According to HSE06, NaCuHgGeS4 in C2, #5 has a theoretical density of 4.514 g/cm3, a nearest-neighbor distance averaged over all atoms of 2.343 angstrom, an average distance from Na to its 4 nearest neighbors of 2.654 angstrom and an average distance from Cu to its 4 nearest neighbors of 2.342 angstrom. At the LDA level, the (001) surface of SrIr4Ga2Ge4 in I-42m (13.4 Å film) shows a vacuum work function of 4.70 eV. According to optB88-vdW, Ca6Sc2N2Bi3Sb in C2, #5 has a density of electronic states g(E) within roughly 0.4 eV on either side of the Fermi level of 0.093 states/eV per atom. According to OFR2, Sr substituting for Ca in Ca2PdAl3 in P63/mmc (1 in 12) has a density of electronic states g(E) within roughly 0.4 eV on either side of the Fermi level of 0.410 states/eV per atom. At the optPBE-vdW level, the (110) surface plane of Ba3Ga2 in C2/c, #15 (18.4 Å thick film) shows a vacuum work function of 2.55 eV. According to HSE06, P substituting for Sb (site 2 of 4) in In4AlAsSb4 in Imm2 (1 in 12) has a theoretical widest band gap in the vicinity of the Fermi level of 0.565 eV and a theoretical energy of the lowest unoccupied state relative to the highest occupied state of 0.565 eV. At the PBEsol level, MgGa2Se2Te2 in P1, #1 shows a Debye temperature from elastic wave velocities of 201.7 K. According to r²SCAN, a Br atom occupying a B lattice site in AlB2-type NbB2 (site fraction 1/16) has a density of electronic states g(E) within roughly 0.4 eV on either side of the Fermi level of 0.330 states/eV per atom. At the HSE06 level, an Al atom occupying a Ti lattice site in AlB2-type TiB2 in P6/mmm, #191 (site fraction 1/8) shows an energy of substitution of 3.76 eV. At the r²SCAN level, the (100) surface plane of Cs2RbMnO4 in Imm2, #44 (12.5 Å thick film) shows an E_surf of 0.35 J/m^2. According to vdW-DF2, NbAu2 in P6/mmm, #191 has a density of electronic states g(E) within roughly 0.4 eV on either side of the Fermi level of 0.400 states/eV per atom. According to PET-OMAD-S (machine-learned potential), a N atom occupying a Se lattice site in Zr5Sb3Se in P63/mcm, #193 (site fraction 1/4) has an energy of substitution of -0.82 eV.